Cl2NaTl (Cmcm) / r2SCAN+rVV10 / density: 4.72 g/cm3 / formation energy ΔE_cp relative to the most competing phases: 50 meV per atom / crystal binding energy relative to isolated atoms: 3.16 eV per atom
KNiFeF6 (P4mm) / r2SCAN+U / density: 3.57 g/cm3 / formation energy ΔE_cp relative to the most competing phases: 48 meV per atom
K3Cr4F12 (Pm) / r2SCAN+U / density: 3.35 g/cm3 / formation energy ΔE_cp relative to the most competing phases: 28 meV per atom
K2PtSb2 (Cmcm) / DFT (PBE) / density: 5.09 g/cm3 / formation energy ΔE_cp relative to the most competing phases: -46 meV per atom / crystal binding energy relative to isolated atoms: 3.00 eV per atom